First-principles data

At the PET-OMat-S (machine-learned potential) level, AgCuInGaSe4 in I-4 (+2% biaxial strain in the (100) plane) shows an energy difference ΔE with respect to the unstrained lattice of 3.236 meV atom⁻¹ and a ⟨σ_∥⟩ (tension positive) of 1.000 GPa. According to DFT-r2SCAN, SrAl2O4 in P21 (-1.5% biaxial strain in the (100) plane) has an energy difference ΔE with respect to the unstrained lattice of 2.927 meV atom⁻¹ and a ⟨σ_∥⟩ (tension positive) of -2.077 GPa. At the DFT-r2SCAN level, In5AlP5Sb in Pmm2 (+1% uniaxial strain along [100]) shows an energy difference ΔE with respect to the unstrained lattice of 0.727 meV atom⁻¹ and a stress along the uniaxial loading direction (positive for tension) of 0.903 GPa. At the SevenNet-l3i5+D3(BJ) (machine-learned potential) level, Cu2NbVO6 in R3 (-4.5% uniaxial strain along [0001]) shows an energy difference ΔE with respect to the unstrained lattice of 8.017 meV atom⁻¹ and a stress along the uniaxial loading direction (positive for tension) of -5.308 GPa. According to vdW-DF2, rock-salt NbC in Fm-3m (+3.38% shear strain between [110] and [001]) has an energy difference ΔE with respect to the unstrained lattice of 6.365 meV atom⁻¹ and a shear stress of 5.172 GPa. According to CHGNet 0.3.0 (machine-learned potential), Hf2Ti3CN4 in I4mm (-3% biaxial strain in the (110) plane) has an energy difference ΔE with respect to the unstrained lattice of 22.86 meV atom⁻¹ and a ⟨σ_∥⟩ (tension positive) of -12.61 GPa. At the DFT-PBEsol level, Pb5HgSe6 in C2/m (-1.5% biaxial strain in the (001) plane) shows an energy difference ΔE with respect to the unstrained lattice of 2.515 meV atom⁻¹ and a ⟨σ_∥⟩ (tension positive) of -0.971 GPa. According to SevenNet-0 (machine-learned potential), HfTi2Cr2N5 in R3m (-2.4% biaxial strain in the (10-10) plane) has an energy difference ΔE with respect to the unstrained lattice of 8.689 meV atom⁻¹ and a ⟨σ_∥⟩ (tension positive) of -5.902 GPa. According to DFT-r2SCAN, YNbSe4 in C2/c (+2.25% biaxial strain in the (100) plane) has an energy difference ΔE with respect to the unstrained lattice of 8.376 meV atom⁻¹ and a ⟨σ_∥⟩ (tension positive) of 2.389 GPa. According to rVV10, CH4N2Se in Pmc21 (+3.6% shear strain between [100] and [001]) has an energy difference ΔE with respect to the unstrained lattice of 0.075 meV atom⁻¹ and a shear stress of 0.035 GPa. According to MACE-MPA-0 (machine-learned potential), NaZrPO5 in C2/c (+1.2% biaxial strain in the (001) plane) has an energy difference ΔE with respect to the unstrained lattice of 1.792 meV atom⁻¹ and a ⟨σ_∥⟩ (tension positive) of 1.775 GPa. At the PET-OMAD-S (machine-learned potential) level, CuAlSiTe4 in I-4 (-1% biaxial strain in the (001) plane) shows an energy difference ΔE with respect to the unstrained lattice of 0.707 meV atom⁻¹ and a ⟨σ_∥⟩ (tension positive) of -0.394 GPa. At the OFR2 level, CoNiP in P4/nmm (+3% biaxial strain in the (100) plane) shows an energy difference ΔE with respect to the unstrained lattice of 19.25 meV atom⁻¹ and a ⟨σ_∥⟩ (tension positive) of 9.456 GPa. At the optB88-vdW level, InF3 in R-3c (+1.5% biaxial strain in the (0001) plane) shows an energy difference ΔE with respect to the unstrained lattice of 0.074 meV atom⁻¹ and a ⟨σ_∥⟩ (tension positive) of 0.218 GPa. According to MEAM (force field), Pd5Ni4 in Immm (+1% uniaxial strain along [100]) has an energy difference ΔE with respect to the unstrained lattice of 0.693 meV atom⁻¹ and a stress along the uniaxial loading direction (positive for tension) of 1.632 GPa. According to MACE-MPA-0+D3(BJ) (machine-learned potential), WSnO4 in Pnna (+2.4% shear strain between [010] and [001]) has an energy difference ΔE with respect to the unstrained lattice of 1.025 meV atom⁻¹ and a shear stress of 0.964 GPa. According to PET-MAD-S 1.6+D3(BJ) (machine-learned potential), Mg2CdZnTe4 in I-42m (-1% biaxial strain in the (001) plane) has an energy difference ΔE with respect to the unstrained lattice of 0.903 meV atom⁻¹ and a ⟨σ_∥⟩ (tension positive) of -0.441 GPa. According to SevenNet-0 (machine-learned potential), TlCrF6 in R-3 (+1.5% biaxial strain in the (0001) plane, other dimensions held) has an energy difference ΔE with respect to the unstrained lattice of 0.555 meV atom⁻¹ and a ⟨σ_∥⟩ (tension positive) of 0.371 GPa. According to DFT-PBEsol, Pb2Mg6Se4Te3S in Fmm2 (-2% biaxial strain in the (001) plane) has an energy difference ΔE with respect to the unstrained lattice of 2.264 meV atom⁻¹ and a ⟨σ_∥⟩ (tension positive) of -0.595 GPa. According to PET-OMat-S (machine-learned potential), CaSb in P63/mmc (+1.5% biaxial strain in the (0001) plane) has an energy difference ΔE with respect to the unstrained lattice of 4.306 meV atom⁻¹ and a ⟨σ_∥⟩ (tension positive) of 1.271 GPa. At the PET-OMAD-S (machine-learned potential) level, orthorhombic NiGe (-1.5% uniaxial strain along [001]) shows an energy difference ΔE with respect to the unstrained lattice of 1.015 meV atom⁻¹ and a stress along the uniaxial loading direction (positive for tension) of -1.603 GPa. At the PET-OMat-S (machine-learned potential) level, Nb2TiN3 in Immm (-1.5% biaxial strain in the (100) plane) shows an energy difference ΔE with respect to the unstrained lattice of 7.394 meV atom⁻¹ and a ⟨σ_∥⟩ (tension positive) of -7.560 GPa. According to r2SCAN-L, C3Si in Pmma (+1.5% biaxial strain in the (001) plane) has an energy difference ΔE with respect to the unstrained lattice of 6.444 meV atom⁻¹ and a ⟨σ_∥⟩ (tension positive) of 8.618 GPa. According to DFT-PBEsol, eta-AuSn4 in Ccce (+3% uniaxial strain along [010]) (remark: doubtful) has an energy difference ΔE with respect to the unstrained lattice of 2.817 meV atom⁻¹.